Formula	Space group	System	Method	Remark	Result
β-silicon carbide	-	C-on-Si antisite defect adjacent to O at the C position, 3C polytype, charge +1, spin 1/2, about C3v symmetry, nucleus: Si with 4 C at 1.87 to 1.92 Å, 2.67 Å from the atom with the most spin, mean of 3 alike	r2SCAN on HSE06 geometries	-	local spin population from Voronoi analysis 0.029 electrons
SiCl₃CH₃/Ti₅Si₃(0001) with mixed Si/Ti termination	-	-	rev-vdW-DF2	the program warned about an electronic state	minimum adsorbate–surface Cl–Ti distance 2.70 Å; intramolecular C–H bond length of the adsorbed species 1.10 Å; intramolecular C–Si bond length of the adsorbed species 1.85 Å; intramolecular Si–Cl bond length of the adsorbed species 2.07 Å
reaction Si₂H₆* + I* → SiH₃SiH₂* + HI* on Si-terminated NbSi₂(10-12) precovered with 5.2 I per nm²	-	1.53 nm² cell	optB88-vdW//rev-vdW-DF2	not checked against measurements; the surface itself rearranges; an adsorbed state may be short-lived; the layer rearranges into a higher form than its reference, and a lower one may exist	reaction energy with each species adsorbed separately 0.57 eV
gaseous PH2(vinyl)	-	name: vinylphosphine	binary-encounter-Bethe (BEB) theory on G0W0 levels//ωB97X-D3(BJ)	not checked against measurements	E(σ_max) for electron-impact ionization 66 eV
abstraction reaction W(CH₃)₆ + NH₂ → W(CH₂)(CH₃)₅ + NH₃ in the gas phase	-	-	ωB97M-V//ωB97X-D3(BJ)	this method missed its lab check on transition metals' reaction enthalpies; a species has a lower, rearranged form	ΔH of reaction at 298 K -41.7 kJ mol⁻¹; Gibbs free energy of reaction at 100 °C and 1 bar -49.8 kJ mol⁻¹; Gibbs free energy of reaction at 200 °C and 1 bar -51.6 kJ mol⁻¹; Gibbs free energy of reaction at 300 °C and 1 bar -53.4 kJ mol⁻¹; Gibbs free energy of reaction at 400 °C and 1 bar -55.2 kJ mol⁻¹
ordered AlSb₀.₅As₀.₅	P-4m2	Zr at the Al position, an ordered alloy	HSE06	-	Zr–As nearest-neighbour bond length for charge +1 2.60 Å; off-center displacement of Zr (charge state +1) 0.16 Å; Zr–As nearest-neighbour bond length for charge 0 2.63 Å; off-center displacement of Zr (charge state 0) 0.34 Å
arsenic on the aluminum site near the interface of Al₂O₃ on cation-terminated In₀.₅Ga₀.₅As(001)	-	2.1 Å into the amorphous Al2O3 from interface 1, the upper cation-terminated (001) face of In0.5Ga0.5As against Al2O3, at a site bonded to 6 O	HSE06	one site in one model	net spin magnetic moment in charge state 0 0.00 μ_B; As–O bond length, the shortest bond of the As atom, in charge state 0 1.820 Å; IAO atomic charge of As for the defect in charge state 0 1.34 e
(111)-oriented bixbyite Sc₂O₃ with a clean surface	-	reaction Sc(acac)* + Hacac(g) → Sc(acac)2* + H* (on O) at a top Sc atom (originally bonded to 5 O), 1.67 nm² cell	ωB97M-V//r2SCAN+rVV10	not checked against measurements; a state may be metastable	ΔE_uptake of the ligand -1.67 eV
amorphous gallium zinc oxide with an atomic Ga:Zn ratio of 1:1	-	H atom (of a hydroxyl; nearest O at 0.968 and 2.42 Å; its O has Zn at 1.94 Å (which has 4 O), Zn at 2.08 Å (4 O), Zn at 2.20 Å (4 O)) at interstitial H (charge +1; as a hydroxyl; nearest metals Zn at 2.3 Å, Zn at 2.4 Å, Zn at 2.4 Å, Zn at 2.6 Å and Ga at 3.6 Å)	LAK on r2SCAN geometries	such values missed their lab check, which had only other elements; a learned potential made the glass	C_Q(²H) 0.295 MHz; EFG tensor asymmetry 0.05
solid C9H27B3N6 (SMILES CN(C)B1N(C)B(N(C)C)N(C)B(N(C)C)N1C)	-	molecular crystal, space group P-1, 2 formula units per primitive cell	rev-vdW-DF2	this method missed its lab check on differences between like compounds; melting and decomposition are ignored; this functional's sublimation energies depend on the pseudopotentials	common logarithm of the equilibrium vapor pressure in Pa at 25 °C -2.9; common logarithm of the equilibrium vapor pressure in Pa at 75 °C 0.0; common logarithm of the equilibrium vapor pressure in Pa at 125 °C 2.2; common logarithm of the equilibrium vapor pressure in Pa at 175 °C 3.8; T_sub at a vapor pressure of 1 Torr 397 K
low-cristobalite SiO₂ (101) facet terminated by single silanols at 4.9/nm²	-	intact adsorbed Zr(OEt)4, coverage 0.61 per nm²	r2SCAN on r2SCAN+rVV10 geometries	-	E_vac(with adsorbate) − E_vac(without adsorbate) -0.36 eV
amorphous indium gallium oxide with an atomic In:Ga ratio of 2:1	-	O atom (bonded to 2 In and 2 Ga; 3.91 Å from the defect) at an O vacancy holding two H (charge +2; as one H on metal and a hydroxyl; the missing O was bonded to 4 In; nearest metals In at 2.1 Å, In at 2.2 Å, In at 2.5 Å, In at 2.6 Å and Ga at 3.6 Å)	r2SCAN	such values missed their lab check; a learned potential made the glass	¹⁷O quadrupolar coupling constant C_Q -2.79 MHz; EFG tensor asymmetry 0.17